With LAK on r2SCAN geometries, we obtain for an O atom (bonded to 2 Ga and 2 Zn; 3.99 Å from the defect) at an O vacancy holding one H (charge -1; as H on metal; the missing O was bonded to 2 In, 1 Ga and 1 Zn; nearest metals In at 1.8 Å, In at 2.2 Å, Ga at 2.4 Å, Zn at 2.8 Å and Zn at 3.4 Å) in amorphous In-Ga-Zn-O (In:Ga:Zn = 2:1:3) (remark: such values missed their lab check; a learned potential made the glass; it may ionize in a larger cell; metals trap two of the electrons, and in HSE06 such forms are almost never as stable as charge +1; includes a lasting rearrangement of the glass) a quadrupole coupling C_Q of ¹⁷O of 2.03 MHz.